DFT results

alpha-YSF (space group P4/nmm), Te substituting for S, 1 in 8 by r2SCAN => substitutional energy 2.4 eV
CoTeBr (space group C2/m) by optPBE-vdW (remark: doubtful) => effective mass of electrons 0.54 m₀
cubic Rb2KCoH6 (space group Fm-3m) by HISS => calculated lowest direct band-gap energy E_dir 5.399 eV
monoclinic Pd5Ag2 (space group C2/c) by PBEsol => mean atomic volume 15 Å3/atom
beta-iron disilicide, substitutional Be impurity at the Si site (site 1 of 2), x_Be = 6.25% by PBEsol (remark: doubtful: the moment doesn't fit the electron count, so bands are partly filled on this k-mesh) => calculated largest eigenvalue gap in the neighborhood of the Fermi level 0.561 eV, calculated energy separation between the highest filled and lowest empty states 0.000 eV [experimental value: undoped FeSi2 (orthorhombic β, Cmce): band gap 0.85 eV (298 K, direct)]
CsCl-type VRu, substitutional Ge impurity at the vanadium site, x_Ge = 12.5% by PBEsol => electronic DOS in a window of about ±0.4 eV centered on the Fermi energy 1.317 states/eV per atom
Tl2MnCl2Br4 (space group I4/mmm) by HSE06 => calculated energy band gap 1.0 eV
tetragonal CaMg6Y (space group P4/mmm), substitutional Li impurity at the Mg site (site 1 of 2), 1 out of 24 by PET-MAD-S 1.6 (machine-learned potential) => substitutional energy 0.2 eV